Crystal & Space group & System & Theory & Result \\
\hline
ordered Sn$_{0.125}$Si$_{0.875}$ & P-43m, cubic & ε = +1.5% along [110], all other strain components zero & PET-OMat-S (machine-learned potential) & min. optical phonon freq. at Γ (imag. as negative) 99.81 cm⁻¹ \\
RuCaBaO$_4$ & I4mm, tetragonal & (001) in-plane biaxial strain of -2% & PBEsol & relative change in the (001) interplanar spacing 1.307 % \\